[r²SCAN+rVV10] antipolar orthorhombic HfO2 (210) surface, space group Pbca, long axis a, with water at a chemical potential of -1.0 eV from a free molecule's energy at 0 K, lowest termination found (remark: this method missed its lab check): surface formation energy = 1.03 J m⁻²